First-principles data

r²SCAN+rVV10 predicts that Sn4TiS4Se6 (P3m1) (+2.25% equibiaxial strain in (0001)) has a total energy per atom referenced to zero strain of 10.58 meV atom⁻¹ and an average in-plane stress (tensile positive) of 2.994 GPa.